Task: estimate the r2SCAN+D4 result for the Sb$_{Te}$ defect in Mg$_{2}$TeCl$_{2}$ (R-3m, rhombohedral) (sublattice concentration 1/7).
Answer: substitution energy 1.9 eV

Q: What does optB88-vdW give for Cd substituting for Al (site 3 of 3) in Sr2Au3AgAl4 (C222) (1 in 12) (remark: doubtful: it includes the strain energy of another functional's geometry)?
A: The substitution energy is 0.5 eV.

Task: estimate the HSE06+D3(BJ) result for P substituting for Te in V2Te (P4/nmm) (1 in 8).
Answer: substitution energy -0.5 eV

Task: estimate the HSE06 result for the Zn$_{Cu}$ defect in V$_{3}$Cu$_{2}$ (I4/mmm, tetragonal) (sublattice concentration 1/10) (remark: doubtful: it includes the strain energy of another functional's geometry).
Answer: substitution energy -0.2 eV

Task: estimate the PBEsol result for the Mn$_{Nb}$ defect in D022 niobium trialuminide (sublattice concentration 1/9).
Answer: substitution energy 1.4 eV

Task: estimate the r²SCAN result for the Ag$_{Sr}$ defect in B1 strontium oxide (sublattice concentration 1/16).
Answer: substitution energy 6.2 eV

Q: What does PBEsol give for the As$_{Nb}$ defect in Nb$_{3}$Au (Pm-3n, cubic) (sublattice concentration 1/24)?
A: The substitution energy is 0.0 eV.

Q: What does PBEsol give for the Li$_{Ga}$ defect in FeCo$_{5}$Ga$_{2}$ (I4/mmm, tetragonal) (sublattice concentration 1/8)?
A: The substitution energy is 0.7 eV.

Q: What does HSE06 give for the Cd$_{Zn}$ defect in SrPt$_{2}$ZnIn (I-4m2, tetragonal) (sublattice concentration 1/5)?
A: The substitution energy is 0.2 eV.

Q: What does BEEF-vdW give for the Bi$_{Sn}$ defect (next to 6 S) in NbSnS$_{3}$Se (P3m1, trigonal) (sublattice concentration 1/6) (remark: doubtful: it includes the strain energy of another functional's geometry)?
A: The substitution energy is 1.4 eV.

Task: estimate the AM05 result for the Te$_{Br}$ defect in Cs$_{2}$MoBr$_{6}$ (Fm-3m, cubic) (sublattice concentration 1/24) (remark: doubtful: it includes the strain energy of another functional's geometry).
Answer: substitution energy 1.5 eV

Q: What does PBEsol give for the Hg$_{Al}$ defect (site 1 of 2) in D022 tantalum trialuminide (I4/mmm, tetragonal) (sublattice concentration 1/27)?
A: The substitution energy is 1.2 eV.

Q: What does optB88-vdW give for the Pb$_{Li}$ defect in LiCdPSe$_{4}$ (I-4, tetragonal) (sublattice concentration 1/5) (remark: doubtful: it includes the strain energy of another functional's geometry)?
A: The substitution energy is 2.8 eV.

Q: What does r2SCAN+D3(BJ) give for a Sb-on-S substitution (site 6 of 8) in trigonal Ta₂WVS₈ (#156) (substitution level 1/24)?
A: The substitution energy is 2.8 eV.

Q: What does BEEF-vdW give for S substituting for N in Ti3Ga2N (P4132) (1 in 4)?
A: The substitution energy is 0.5 eV.

Q: What does optB88-vdW give for the Al$_{Sn}$ defect (site 3 of 3) in SrSn$_{5}$Te$_{6}$ (C2/m, monoclinic) (sublattice concentration 1/15) (remark: doubtful: it includes the strain energy of another functional's geometry)?
A: The substitution energy is 0.3 eV.

Task: estimate the optB88-vdW result for the Sn$_{Ga}$ defect in Ca$_{2}$Cu$_{3}$Ga$_{2}$ (C2/m, monoclinic) (sublattice concentration 1/8) (remark: doubtful: it includes the strain energy of another functional's geometry).
Answer: substitution energy 0.2 eV

Task: estimate the HSE06 result for Pd substituting for Pt in MgIrPtZn (F-43m) (1 in 8).
Answer: substitution energy 0.2 eV

Q: What does PET-OMat-S (machine-learned potential) give for the Pb$_{Ga}$ defect in La$_{5}$Ru$_{3}$Ga$_{2}$ (I2$_{1}$3, cubic) (sublattice concentration 1/8)?
A: The substitution energy is 0.6 eV.

Q: What does r²SCAN give for Ta substituting for Nb (site 1 of 2) in HfNbN2 (P-6m2) (1 in 12)?
A: The substitution energy is 0.1 eV.

Task: estimate the PBEsol result for the Mn$_{Al}$ defect in L21 TiCu$_{2}$Al (sublattice concentration 1/8).
Answer: substitution energy 1.5 eV

Q: What does r2SCAN-L give for the Pb$_{Sn}$ defect in Ta$_{2}$SnO$_{6}$ (C2/c, monoclinic) (sublattice concentration 1/4) (remark: doubtful: it includes the strain energy of another functional's geometry)?
A: The substitution energy is -0.3 eV.

Q: What does rMS-RPBEl give for Sb substituting for Bi in LaNiBi (P63/mmc) (1 in 12) (remark: doubtful: it includes the strain energy of another functional's geometry)?
A: The substitution energy is -0.8 eV.

Q: What does MACE-MPA-0 (machine-learned potential) give for the Pt$_{Ni}$ defect in Ca$_{2}$Rh$_{3}$Ni (R-3m, rhombohedral) (sublattice concentration 1/4)?
A: The substitution energy is -1.1 eV.

Task: estimate the MACE-MPA-0 (machine-learned potential) result for the As$_{Se}$ defect (5-fold site) in Ba$_{2}$Se$_{3}$ (I4$_{1}$md, tetragonal) (sublattice concentration 1/18).
Answer: substitution energy 1.2 eV

Task: estimate the r²SCAN result for the Ni$_{Pd}$ defect in Ca$_{2}$Pd$_{2}$Cu (C2/m, monoclinic) (sublattice concentration 1/12).
Answer: substitution energy 1.3 eV

Q: What does PBEsol give for the Pd$_{Pt}$ defect (site 1 of 2) in D022 VPt$_{3}$ (I4/mmm, tetragonal) (sublattice concentration 1/24)?
A: The substitution energy is 0.1 eV.

Q: What does r2SCAN-L give for the Bi$_{Si}$ defect (next to 2 Co and 2 Ni) in Co$_{3}$NiSi$_{8}$ (P4/mmm, tetragonal) (sublattice concentration 1/32) (remark: doubtful: it includes the strain energy of another functional's geometry)?
A: The substitution energy is 3.2 eV.

Task: estimate the AM05 result for the W$_{Sn}$ defect in chalcopyrite zinc tin phosphide (sublattice concentration 1/8) (remark: doubtful: it includes the strain energy of another functional's geometry).
Answer: substitution energy 2.2 eV

Task: estimate the rev-vdW-DF2 result for the Zn$_{Au}$ defect in B2 cesium auride (sublattice concentration 1/16) (remark: doubtful: it includes the strain energy of another functional's geometry).
Answer: substitution energy 1.0 eV

Task: estimate the PET-MAD-S 1.6 (machine-learned potential) result for the Zn$_{Si}$ defect in Cu$_{3}$Si (tricopper silicide) (C2/m, monoclinic) (sublattice concentration 1/8).
Answer: substitution energy -0.3 eV

Q: What does HSE06 give for the Ni$_{W}$ defect in D019 WIr$_{3}$ (P6$_{3}$/mmc, hexagonal) (sublattice concentration 1/6)?
A: The substitution energy is 0.8 eV.